Calculated properties

- BiO4Ta in P-1, #2: r²SCAN elastic constant (C11) 205 GPa, elastic constant (C12) 52.7 GPa, elastic constant (C13) 75.6 GPa, elastic constant (C22) 176 GPa, elastic constant (C23) 59.0 GPa, elastic constant (C33) 171 GPa
- MgRu6Ta5 in Immm, #71, 99Ru Mössbauer spectrum: r²SCAN mean isomer shift against Ru metal -0.09 mm/s
- RbYMgTe3 in Cmcm: r2SCAN + SOC valence spin splitting 0.00 meV, valence spin splitting coefficient α 0.00 eV Å, conduction spin splitting 0.00 meV, conduction spin splitting coefficient α 0.00 eV Å
- Heusler InPd2Y: r²SCAN shear modulus 34.1 GPa, Young's modulus 93.0 GPa, Poisson ratio 0.36, density 8.99 g/cm³, hydrostatic bulk modulus 114 GPa, universal anisotropy index 0.19